According to HSE06 on r2SCAN geometries, a Ga atom (neighbours O at 1.94, 1.95, 1.95 and 2.05 Å; H at 1.62 Å; nearest metal Ga at 2.93 Å; 1.62 Å from the defect) at an O vacancy holding one H (charge -1; as H on metal; the missing O was bonded to 3 Ga; nearest metals Ga at 1.6 Å, Ga at 1.9 Å, Ga at 2.4 Å, Ga at 3.2 Å and Ga at 3.5 Å) in Ga₂O₃ (amorphous) (remark: such values missed their lab check; a learned potential made the glass; metals trap two of the electrons, and in HSE06 such forms are almost never as stable as charge +1) has a C_Q(⁷¹Ga) of 16.9 MHz and a quadrupolar asymmetry parameter η_Q of 0.60.